Computed values

gas-phase formation of Hf(OH)₂I₂ and HI from Hf(OH)I₃ and H₂O by protonolysis by transition-state theory with Eckart tunneling on ωB97M-V//ωB97X-D3(BJ) (remark: this method missed its lab check on rates) → log₁₀ reaction probability per collision (100 °C, high-pressure limit) -6.7, log₁₀ reaction probability per collision (200 °C, high-pressure limit) -6.1, log₁₀ reaction probability per collision (300 °C, high-pressure limit) -5.7, log₁₀ reaction probability per collision (400 °C, high-pressure limit) -5.3
OH-terminated α-cristobalite SiO₂(101) with 4.9 single Si-OH groups per nm², band of the skeletal bend at N bonded to two C and Mo (mixed with the skeletal bend at Mo bonded to three N and O; torsion of CH3 bonded to N; one mode per cell) at the reacting site before the step O-Mo(NMe2)3* → O-MoH(NMe2)2* + MeN=CH2 (earlier: Mo(NMe2)4 binds at O-H and loses NMe2 as HNMe2), 1.6 nm² supercell by r²SCAN+rVV10 (remark: less sure, as it couples to atoms that were held) → contribution of the assigned motion to the band 33 %
bromine-doped cubic-phase ZnS (F-43m) (Br on 3.12% of S sites, 8.0×10²⁰ Br atoms per cm³), periodic dopants in charge state q = 0, undoped lattice parameters from r2SCAN, w/o SOC by TASK on r²SCAN geometries (remark: not checked against measurements; the sampled k-points may miss some valleys) → EF − EC (undoped host with the same number of electrons in jellium) 0.868 eV
WSi₂ (#139), tungsten self-interstitial by RPBE + transition-state theory with r²SCAN vibrations (remark: the same calculation in r2SCAN missed its lab check on diffusion in compounds; its lowest form is W on Si's site plus Si interstitial; a lower path may exist) → log₁₀ of the defect's own diffusivity parallel to c (cm²/s, not multiplied by defect concentration) at 300 °C -23.5
hydroxylated α-Al₂O₃(0001) substrate with 5.1 × 10¹⁴ terminal and 5.1 × 10¹⁴ bridging OH groups per cm², surface Al atom (bonded to 3 O, and to Cl of the adsorbate; 1.7 Å below the adsorbate-free surface's top heavy atom) beside reacted BCl3 (split into BCl2 (on O) and Cl (on Al)), θ = 0.73 nm⁻² by r²SCAN on r²SCAN+rVV10 geometries (remark: other products may be lower) → ground-state partial charge on Al from Bader analysis 2.46 e, Bader charge of Al with the core hole (hole charge included) 2.88 e
a-InGaO (In:Ga = 3:1), O atom (bonded to 3 In and 1 Ga; to 2 In and 1 Ga without the defect; 3.65 Å from the defect) at an O vacancy holding two H (charge +2; as one H on metal and a hydroxyl; the missing O was bonded to 3 In and 1 Ga; nearest metals In at 2.1 Å, Ga at 2.2 Å, In at 2.2 Å, In at 2.5 Å and In at 3.4 Å) by HSE06 on r²SCAN geometries (remark: such values missed their lab check; a learned potential made the glass) → C_Q (e²qQ/h) of ¹⁷O -3.19 MHz
O interstitial in an amorphous Ga-Zn mixed oxide (Ga:Zn = 2:1 by moles of metal), at a site where it rests at charge 0 as a peroxide ion, with O bonded to Ga at 1.95 Å, Zn at 2.03 Å, Ga at 2.03 Å, and O bonded to Ga at 1.99 Å, Zn at 2.22 Å by HSE06 (relaxed in HSE06) (remark: a learned potential made the glass; not checked against measurements, and a related check on crystals missed; the RPA puts such levels lower in energy; one site in one model; includes a lasting rearrangement of the glass) → transition level ε(2−/0) measured down from the CBM 1.80 eV
complex of Nb(N(CH₃)₂)4(OOH) with HN(CH₃)₂ formed in the gas-phase protolysis of Nb(N(CH₃)₂)5 by H₂O₂, singlet state by ωB97X-D3(BJ) → separation of the hydrogen and nitrogen atoms between which the reaction forms a bond 1.02 Å, MBO of the H–N bond that forms in the reaction 0.95
Si–Si bond rupture in aqueous medium with F⁻ as the etching species (silicon represented by the cluster Si(SiH₃)F₂–SiH₃), with 1 more explicit water and 1 M etchant, adduct-forming associative path by LC-ωPBE-D3(BJ)/SMD//B3LYP-D4 (remark: this method missed its lab check; with so few waters the separated reactants lie too high, so the etchant seems too reactive) → Gibbs energy change ΔG for forming the prereaction complex from the separated reactants at 25 °C 29.7 kJ/mol, relative Gibbs energy of intermediate 1 (adduct, 25 °C, separated reactants = 0) -48.0 kJ/mol, second-intermediate free energy referenced to the free reactants (bond broken, entering group bonded to the centre, 25 °C) 31.1 kJ/mol, ΔG of the product complex vs. separated reactants (25 °C) -149.4 kJ/mol
β-Ga2O3 (C2/m), Be on Ga's site next to Ca on Ga's site, in its lowest form at each charge by DD-r²SCAN (remark: the pair may not be bound; its two charges lie on unlike sites or axes; not checked against measurements) → transition level ε(2−/−) measured from the VBM 2.67 eV, ∂(ε(-1/-2) − E_VBM)/∂P 6 meV/GPa, pressure coefficient of EC − ε(-1/-2) 39 meV/GPa
monoclinic HfO2 (P21/c), Mg on Hf's site next to interstitial H, net spin 1 μB at charge -2 and 0 μB at charge -3, in a metastable form at charge -2 by r2SCAN meta-GGA (remark: one charge is never the lowest (negative U); the pair isn't bound at some charges; one vibration describes it poorly; the host also self-traps holes; from an extrapolated curve; such barriers missed their lab check, and real ones can be far lower) → Marcus-theory energy barrier to hole capture, initial charge -3 0.01 eV
SiO₂ on biaxially strained Si₀.₅Ge₀.₅(001) (in-plane lattice constant of Si), Si dangling bond (backed by two Si and one Ge, a model of the Pb1 centre) with added H near the interface, Si₀.₅Ge₀.₅ side of interface 1, d = 1.0 Å by HISS (remark: one site in one model; shallow levels aren't counted; a lower structure may be missing) → equilibrium defect charge state across the full band gap of Si₀.₅Ge₀.₅ 0.00 e